DFT results

Formula  Symmetry  Case  Theory  Remark  Result  observed
orthorhombic U7B2C7  Cmmm  -  r²SCAN  the magnetic order is undecided  magnetic moment 0.0 μ_B/atom  -
trigonal CrThOsO6  P312  -  r2SCAN with spin-orbit coupling in second variation  -  magnetocrystalline anisotropy constant K (r2SCAN) 5.45 MJ/m³; r2SCAN MAE per magnetic atom 1.953 meV; r2SCAN m_orb at the site with the largest local moment -0.032 μ_B  -
rhombohedral NaMgI3  R-3  -  HSE06  -  computed E_g^dir 4.37 eV  -
rhombohedral Ba2Pt3Zn14  R-3m  -  r²SCAN  -  cell volume per atom 18 Å3/atom  -
cubic Sr6InSbO2  Fm-3m  -  PBE  -  crystal density 4.74 g/cm^3; energy relative to competing phases -7 meV per atom; cohesive energy 3.57 eV/atom; density of states at the Fermi level 0.04 per eV per atom  -
CaC2-type BaO2  -  no spin  r²SCAN  -  formation energy from the elements -2.1 eV/atom  BaO2 (tetragonal, I4/mmm): formation enthalpy -630 kJ/mol (298 K)
NaLiCrAs  P4/nmm  -  r2SCAN linear response, Monte Carlo  -  Néel temperature from linear-response theory 593 K  -
orthorhombic K2VO3  Cmcm  -  r2SCAN+U+rVV10  -  computed E_g^dir 1.96 eV  -
rhombohedral Mn2O3  R-3  -  r2SCAN+U+rVV10  -  computed E_g^dir 1.40 eV  Mn2O3 (ζ, perovskite, P-1): band gap 0.45 eV (direct)
hexagonal CsMnF4  P-62m  -  r2SCAN+U  -  crystal density 4.18 g/cm^3  -
tetragonal LiAlSiO4  I-4  -  HSE06  -  computed band-gap energy 7.1 eV  -
tetragonal MgNiN  P4_2/mmc  -  PBE  -  crystal density 4.39 g/cm^3; cohesive energy 4.16 eV/atom; density of states at the Fermi level 0.65 per eV per atom  -